DFT results

compound & space group & system & theory & remark & substitutional energy [eV] \\
\hline
Ta₂AlC MAX phase & - & Co substituting for Ta (Co(Ta)), 1 in every 16 substituted & MACE-MPA-0 (machine-learned potential) & - & 1.76 \\
SrMg₂Pd & #63 & Ca substituting for Sr (Ca(Sr)), 1 in every 8 substituted & DFT (PBEsol) & - & -0.04 \\
CrV2S4 & P-1 & Zr substituting for V, 1 in 8 & DFT (r2SCAN) & doubtful: it includes the strain energy of another functional's geometry & -0.94 \\
In₄NP₃ & #25 & O substituting for N (O(N)), 1 in every 4 substituted & DFT (r2SCAN) & - & -2.37 \\